DFT results

- Cl interstitial at the C54-TiSi<sub>2</sub>(010)/Si(001) interface, 1.35 x 10^14 cm^-2: HSE06 (remark: another sort of site lies lower; the contact is strongly strained; this method puts another site lower; a lone dopant may differ; an idealized interface; the same calculation in r2SCAN failed its lab check) interstitial energy in the silicon interior with respect to the main interface site 2.10 eV, relative energy of the interface interstitial (main interface site as zero) -0.07 eV, energy with respect to the main interfacial site when replacing Si in the first atomic layer of silicon -0.58 eV, ΔE of the interstitial in bulk C54 TiSi<sub>2</sub>, referenced to the main interface site 3.37 eV
- Te_Ge substitutional impurity at the NiGe(010)∥Ge(001) interface, 1.55 x 10^14 cm^-2: r²SCAN (remark: a lone dopant may differ; an idealized interface; this method failed its lab check) site energy when replacing germanium in the interior of NiGe, with the main interface site taken as zero 0.53 eV
- Al- or Ga-site Fe at the Al<sub>0.25</sub>Ga<sub>0.75</sub>As-on-GaAs(001) interface, 1.56 x 10^14 cm^-2: HSE06 site energy when replacing gallium in the interior of GaAs, with the main interface site taken as zero 0.01 eV, energy on the Ga site in the first atomic layer of GaAs relative to the main interface site 0.01 eV, energy at the Ga site in the second atomic layer of Al<sub>0.25</sub>Ga<sub>0.75</sub>As relative to the main interface site 0.00 eV, site energy when replacing gallium in the interior of Al<sub>0.25</sub>Ga<sub>0.75</sub>As, with the main interface site taken as zero 0.01 eV
- Te in place of Si at the interface of SiO2 on Si(110), graded model, 1.59×10¹⁴ per cm²: r²SCAN (remark: another sort of site lies lower; energies inside the oxide are probably several eV too high; a lone dopant may differ; an idealized interface; this method failed its lab check) energy change on moving the impurity from the main interface site to a substitutional site in the silicon interior 0.99 eV, substitutional impurity energy in the fifth atomic plane of silicon, referenced to the principal interfacial site 1.02 eV, energy with respect to the main interfacial site when replacing Si in the first atomic layer of silicon 0.00 eV, dopant energy on the Si lattice site in the second Si atomic layer from the interface, relative to the primary interface site 0.61 eV, relative total energy with the impurity replacing an interfacial Si atom, main interface site as zero 0.23 eV, relative total energy with the impurity replacing an interfacial O atom, main interface site as zero -1.59 eV